Task: estimate the r²SCAN+rVV10 result for a surface Ir atom (bonded to 9 Ir, and to Al of the adsorbate; level with the adsorbate-free surface's top heavy atom) beside intact adsorbed AlMeCl2 on uncovered (111) face of iridium (surface coverage 0.98 nm⁻²).
Answer: shortest bond length Ir-Ir 2.65 Å, longest bond length Ir-Ir 2.83 Å and bond length Ir-Al (to the adsorbate) 2.44 Å